First-principles data

Within r2SCAN+rVV10, Pm-3m RuAl(111) on Pnma SrTa2O6(101) is found to have a minimum atom–atom distance between film and substrate of 1.87 Å and an interface dipole Δ of 2.04 eV.

Cmcm ZrGe2(010)/P-3m1 HfS2(0001) was studied in r2SCAN+rVV10, where its minimum atom–atom distance between film and substrate equals 2.58 Å and its interface dipole Δ equals -1.42 eV.